Computed values

## transfer of one hydrogen atom from a ligand of adsorbed Ru(acac)3 onto the Ru(101̄1) surface to leave adsorbed Ru(CH₃C(O)CHC(CH₂)O)(acac)2, acac: acetylacetonate
harmonic transition-state theory on rev-vdW-DF2 results
remark: this method missed its lab check on barriers; close to its periodic image, so may depend on the cell's size
log10 kf(200 °C) in s⁻¹: 12.5
log10 kf(300 °C) in s⁻¹: 12.6
log10 kf(400 °C) in s⁻¹: 12.6
log10 of the reverse rate constant in s⁻¹ at 300 °C, per site at unit coverages: 6.3

## the reaction HCOOH* → HCOO* + H* on Mo(321) precovered with 1.8 acac per nm², 1.67 nm² cell, acac: acetylacetonate
harmonic transition-state theory on rev-vdW-DF2 results
remark: this method missed its lab check on clean surfaces' barriers; the layer has a lower arrangement that the search missed
log10 kf(200 °C) in s⁻¹: 9.8
log10 kf(300 °C) in s⁻¹: 10.3
log10 kf(400 °C) in s⁻¹: 10.7
log10 of the reverse rate constant in s⁻¹ at 300 °C, per site at unit coverages: -4.3

## elementary step acac* + NH₃* -> Hacac* + NH₂* on the Rh(100) surface, Hacac: acetylacetone (enol), acac: acetylacetonate
harmonic transition-state theory on r²SCAN+rVV10//rev-vdW-DF2 results
remark: the same calculation in rev-vdW-DF2 missed its lab check on barriers
lg(kf/s⁻¹) at 200 °C, site-normalised, unit coverages: 4.0
lg(kf/s⁻¹) at 300 °C, site-normalised, unit coverages: 5.2
lg(kf/s⁻¹) at 400 °C, site-normalised, unit coverages: 6.1
log10 of the reverse rate constant in s⁻¹ at 300 °C, per site at unit coverages: 4.9

## C₂H₅* → CH₃CH* + H* on Al/Ru-terminated RuAl(110)
harmonic transition-state theory on optB88-vdW//rev-vdW-DF2 results
remark: the same calculation in rev-vdW-DF2 missed its lab check on barriers
log10 kf(200 °C) in s⁻¹: 11.4
log10 kf(300 °C) in s⁻¹: 11.7
log10 kf(400 °C) in s⁻¹: 11.9
log10 of the reverse rate constant in s⁻¹ at 300 °C, per site at unit coverages: 8.5